Relaxed structures from a DFT study of the etch step (*Si)SiCl3 + H(g) → *Si• + SiHCl3(g) (H• breaking the last Si-Si back bond; once the site has reacted with 2 Cl2) on Si0.5Ge0.5(100)-(2×1), with one Cl on each dimer atom

They can include metastable forms and reference structures, such as a clean host or a free molecule. Learned potentials proposed many of the starting structures, and made any amorphous part.

A slab (Cl12Ge28H16Si28), relaxed in r2SCAN+rVV10 with the first 32 atoms held:
84
Lattice="11.0667 0 0 0 11.0667 0 0 0 32.5" pbc="T T F"
H 3.6 0.84 6.01
H 9.13 0.84 6.01
H 4.7 1.92 6.01
H 10.25 1.96 6.03
H 0.81 3.58 6.04
H 6.37 3.6 6.01
H 1.93 4.69 6.02
H 7.49 4.72 6.04
H 9.12 6.34 6.04
H 3.59 6.37 6
H 4.72 7.49 6.03
H 10.25 7.49 6.04
H 0.82 9.11 6.04
H 6.35 9.12 6.04
H 1.93 10.23 6.01
H 7.46 10.23 6.01
Ge 2.77 0 6.95
Ge 8.3 0 6.95
Si 0 2.77 6.95
Ge 5.53 2.77 6.95
Ge 2.77 5.53 6.95
Si 8.3 5.53 6.95
Si 0 8.3 6.95
Si 5.53 8.3 6.95
Si 1.38 1.38 8.34
Ge 6.92 1.38 8.34
Si 4.15 4.15 8.34
Ge 9.68 4.15 8.34
Si 1.38 6.92 8.34
Si 6.92 6.92 8.34
Ge 4.15 9.68 8.34
Ge 9.68 9.68 8.34
Si 2.741 2.794 9.645
Ge 5.537 5.522 9.709
Si 0.011 5.593 9.688
Si 8.283 8.307 9.686
Si 5.552 11.04 9.739
Ge 11.059 0.024 9.763
Ge 8.344 2.699 9.783
Ge 2.728 8.284 9.752
Ge 4.065 1.346 11.021
Si 6.924 4.111 11.022
Si 1.404 4.219 10.976
Ge 9.657 6.967 11.086
Si 1.33 9.661 11.108
Si 9.72 1.347 11.248
Ge 4.178 6.94 11.186
Ge 6.996 9.683 11.169
Si 0.075 2.883 12.327
Si 8.228 5.513 12.324
Ge 5.55 2.711 12.357
Si 2.678 11 12.422
Ge 2.747 5.492 12.537
Si 5.615 8.298 12.559
Ge 11.019 8.402 12.608
Ge 8.409 10.984 12.791
Si 1.465 1.569 13.663
Ge 9.672 4.201 13.702
Si 4.21 9.764 13.744
Si 6.895 6.74 13.824
Ge 4.25 4.104 13.858
Ge 1.286 6.873 13.943
Ge 6.833 1.366 13.967
Si 9.697 9.54 14.355
Cl 10.916 1.372 14.988
Ge 3.282 2.25 15.036
Ge 7.834 3.295 15.034
Si 4.943 0.469 15.128
Si 6.046 4.956 15.119
Si 10.552 5.87 15.134
Ge 8.705 7.479 15.146
Ge 2.802 8.406 15.069
Cl 1.873 10.153 16.022
Cl 3.836 7.463 16.687
Si 10.121 10.133 16.701
Cl 2.587 2.653 17.032
Cl 0.041 5.128 16.951
Cl 8.111 10.515 16.953
Cl 8.409 2.908 17.077
Cl 5.517 4.822 17.096
Cl 7.738 7.274 17.092
Cl 5.065 11.062 17.112
Cl 10.705 8.384 17.613
Cl 10.913 0.469 17.972

A slab (Cl12Ge28H17Si28, net moment 1 μB), relaxed in r2SCAN+rVV10 with the first 32 atoms held:
85
Lattice="11.0667 0 0 0 11.0667 0 0 0 32.5" pbc="T T F"
H 3.6 0.84 6.01
H 9.13 0.84 6.01
H 4.7 1.92 6.01
H 10.25 1.96 6.03
H 0.81 3.58 6.04
H 6.37 3.6 6.01
H 1.93 4.69 6.02
H 7.49 4.72 6.04
H 9.12 6.34 6.04
H 3.59 6.37 6
H 4.72 7.49 6.03
H 10.25 7.49 6.04
H 0.82 9.11 6.04
H 6.35 9.12 6.04
H 1.93 10.23 6.01
H 7.46 10.23 6.01
Ge 2.77 0 6.95
Ge 8.3 0 6.95
Si 0 2.77 6.95
Ge 5.53 2.77 6.95
Ge 2.77 5.53 6.95
Si 8.3 5.53 6.95
Si 0 8.3 6.95
Si 5.53 8.3 6.95
Si 1.38 1.38 8.34
Ge 6.92 1.38 8.34
Si 4.15 4.15 8.34
Ge 9.68 4.15 8.34
Si 1.38 6.92 8.34
Si 6.92 6.92 8.34
Ge 4.15 9.68 8.34
Ge 9.68 9.68 8.34
Si 2.74 2.795 9.644
Ge 5.537 5.523 9.709
Si 0.009 5.594 9.689
Si 8.283 8.306 9.687
Si 5.551 11.04 9.738
Ge 11.058 0.024 9.764
Ge 8.343 2.7 9.783
Ge 2.727 8.284 9.752
Ge 4.067 1.348 11.017
Si 6.926 4.114 11.023
Si 1.404 4.221 10.974
Ge 9.658 6.97 11.09
Si 1.33 9.661 11.11
Si 9.719 1.349 11.249
Ge 4.178 6.942 11.186
Ge 6.994 9.681 11.169
Si 0.076 2.886 12.324
Si 8.228 5.514 12.328
Ge 5.55 2.711 12.354
Si 2.681 11.004 12.416
Ge 2.746 5.492 12.537
Si 5.614 8.299 12.559
Ge 11.022 8.403 12.618
Ge 8.405 10.982 12.791
Si 1.466 1.569 13.655
Ge 9.676 4.203 13.703
Si 4.209 9.768 13.743
Si 6.893 6.741 13.827
Ge 4.248 4.101 13.856
Ge 1.293 6.872 13.949
Ge 6.831 1.367 13.965
Si 9.692 9.537 14.365
Cl 10.91 1.352 14.967
Ge 3.276 2.25 15.034
Ge 7.833 3.296 15.029
Si 4.94 0.473 15.127
Si 6.043 4.953 15.118
Si 10.552 5.872 15.137
Ge 2.808 8.409 15.072
Ge 8.702 7.474 15.151
Cl 1.873 10.144 16.036
Cl 3.871 7.474 16.678
Si 10.101 10.125 16.718
Cl 2.576 2.659 17.028
Cl 0.035 5.135 16.957
Cl 8.091 10.489 16.973
Cl 5.06 0.01 17.115
Cl 8.403 2.893 17.07
Cl 5.512 4.809 17.094
Cl 7.745 7.249 17.101
Cl 10.698 8.389 17.642
Cl 10.896 0.484 17.962
H 7.914 1.191 19.436

A slab (Cl9Ge28H16Si27, net moment 1 μB), relaxed in r2SCAN+rVV10 with the first 32 atoms held:
80
Lattice="11.0667 0 0 0 11.0667 0 0 0 32.5" pbc="T T F"
H 3.6 0.84 6.01
H 9.13 0.84 6.01
H 4.7 1.92 6.01
H 10.25 1.96 6.03
H 0.81 3.58 6.04
H 6.37 3.6 6.01
H 1.93 4.69 6.02
H 7.49 4.72 6.04
H 9.12 6.34 6.04
H 3.59 6.37 6
H 4.72 7.49 6.03
H 10.25 7.49 6.04
H 0.82 9.11 6.04
H 6.35 9.12 6.04
H 1.93 10.23 6.01
H 7.46 10.23 6.01
Ge 2.77 0 6.95
Ge 8.3 0 6.95
Si 0 2.77 6.95
Ge 5.53 2.77 6.95
Ge 2.77 5.53 6.95
Si 8.3 5.53 6.95
Si 0 8.3 6.95
Si 5.53 8.3 6.95
Si 1.38 1.38 8.34
Ge 6.92 1.38 8.34
Si 4.15 4.15 8.34
Ge 9.68 4.15 8.34
Si 1.38 6.92 8.34
Si 6.92 6.92 8.34
Ge 4.15 9.68 8.34
Ge 9.68 9.68 8.34
Si 2.727 2.801 9.664
Si 0.04 5.543 9.718
Ge 5.539 5.53 9.722
Ge 2.752 8.271 9.745
Si 8.278 8.285 9.678
Si 5.532 11.049 9.695
Ge 11.064 0.04 9.753
Ge 8.328 2.741 9.786
Ge 4.118 1.389 10.992
Si 1.379 4.135 11.104
Si 6.94 4.165 11.074
Ge 9.682 6.951 11.063
Ge 6.869 9.616 11.085
Si 1.405 9.712 11.057
Si 9.709 1.385 11.213
Ge 4.153 6.9 11.223
Ge 5.516 2.793 12.389
Si 8.289 5.539 12.393
Si 2.766 11.05 12.375
Si 0.065 2.765 12.526
Ge 0.013 8.431 12.474
Ge 8.252 11.016 12.508
Ge 2.731 5.467 12.627
Si 5.566 8.262 12.617
Si 1.497 1.357 13.755
Ge 9.701 4.211 13.827
Si 4.166 9.776 13.784
Ge 6.822 1.368 13.87
Si 6.936 6.762 13.899
Ge 1.27 6.951 13.938
Si 9.561 9.625 13.909
Ge 4.227 4.084 14.025
Si 5.027 0.427 15.13
Ge 3.263 2.14 15.146
Ge 7.865 3.2 15.054
Ge 8.754 7.715 15.114
Si 6.146 4.942 15.197
Si 10.53 6.014 15.172
Ge 2.738 8.456 15.157
Cl 10.148 10.997 15.349
Cl 4.038 7.211 16.352
Cl 1.801 9.711 16.64
Cl 8.498 2.627 17.042
Cl 5.53 10.92 17.025
Cl 11.022 5.534 17.095
Cl 8.239 8.284 17.13
Cl 2.659 2.598 17.169
Cl 6.062 5.121 17.242

A slab (Cl9Ge28H16Si27, net moment 1 μB), relaxed in r2SCAN+rVV10 with the first 32 atoms held:
80
Lattice="11.0667 0 0 0 11.0667 0 0 0 32.5" pbc="T T F"
H 3.6 0.84 6.01
H 9.13 0.84 6.01
H 4.7 1.92 6.01
H 10.25 1.96 6.03
H 0.81 3.58 6.04
H 6.37 3.6 6.01
H 1.93 4.69 6.02
H 7.49 4.72 6.04
H 9.12 6.34 6.04
H 3.59 6.37 6
H 4.72 7.49 6.03
H 10.25 7.49 6.04
H 0.82 9.11 6.04
H 6.35 9.12 6.04
H 1.93 10.23 6.01
H 7.46 10.23 6.01
Ge 2.77 0 6.95
Ge 8.3 0 6.95
Si 0 2.77 6.95
Ge 5.53 2.77 6.95
Ge 2.77 5.53 6.95
Si 8.3 5.53 6.95
Si 0 8.3 6.95
Si 5.53 8.3 6.95
Si 1.38 1.38 8.34
Ge 6.92 1.38 8.34
Si 4.15 4.15 8.34
Ge 9.68 4.15 8.34
Si 1.38 6.92 8.34
Si 6.92 6.92 8.34
Ge 4.15 9.68 8.34
Ge 9.68 9.68 8.34
Si 2.736 2.79 9.657
Si 0.042 5.535 9.683
Ge 5.542 5.531 9.721
Ge 2.759 8.277 9.745
Si 8.264 8.296 9.682
Si 5.518 11.053 9.733
Ge 11.065 0.041 9.754
Ge 8.332 2.741 9.787
Si 1.41 4.166 11.048
Ge 9.659 6.899 11.004
Ge 4.063 1.372 11.054
Si 6.934 4.158 11.073
Ge 6.9 9.649 11.138
Si 1.383 9.69 11.058
Si 9.729 1.4 11.217
Ge 4.18 6.925 11.221
Ge 5.535 2.767 12.39
Si 8.269 5.549 12.391
Ge 11.063 8.33 12.395
Si 0.078 2.851 12.456
Si 2.668 11.028 12.458
Ge 2.772 5.459 12.588
Si 5.564 8.297 12.649
Ge 8.346 11.02 12.585
Si 1.448 1.503 13.815
Ge 9.698 4.23 13.807
Si 4.122 9.782 13.837
Ge 6.846 1.36 13.889
Si 6.975 6.82 13.918
Ge 1.284 6.896 13.878
Si 9.721 9.571 13.879
Ge 4.295 4.127 13.998
Si 5.027 0.446 15.142
Ge 3.326 2.221 15.136
Ge 7.877 3.213 15.052
Ge 8.83 7.754 15.123
Cl 0.002 0.967 15.218
Si 6.19 4.987 15.197
Si 10.557 6.008 15.157
Ge 2.685 8.397 15.153
Cl 3.988 7.193 16.383
Cl 1.496 9.462 16.603
Cl 8.48 2.608 17.041
Cl 0.002 5.49 17.066
Cl 8.286 8.306 17.141
Cl 5.471 10.942 17.054
Cl 2.7 2.645 17.156
Cl 6.076 5.142 17.241
